crystal  space group  theory  remark  electron effective mass [electron masses]
ScLuTe3  No. 36  r2SCAN+rVV10  doubtful  0.63
MgZrTiO5  No. 36  DFT-PBEsol  doubtful  2.24
LuNbO4  No. 216  WC  -  1.01
Mg5S4Se  No. 139  DFT-r2SCAN  doubtful  0.35
Zn5S4Te  No. 156  DFT-r2SCAN  -  0.19
Ba3Lu2O6  No. 139  DFT (LDA)  -  1.14
Sr4BeCdP2As2  No. 6  DFT-r2SCAN  -  0.77
LaGaOS2  Pca21  DFT (LDA)  -  1.25
Y2C3N6  C2/m  DFT-r2SCAN  -  0.80
CdGaAlSTeSe2  P1  TM  -  0.21
Be2SnGeP4  No. 82  SOGGA11  doubtful  0.29
BaSrZn4O6  No. 12  DFT-r2SCAN  -  0.31
RbAgTl2BrCl3  Pm  DFT-r2SCAN  -  0.40
BaScTe3  No. 12  DFT-PBEsol  doubtful  0.51
K6O2Se  No. 162  DFT-r2SCAN  -  0.39
Cd8S2Te5Se  P1  DFT-PBEsol  -  0.07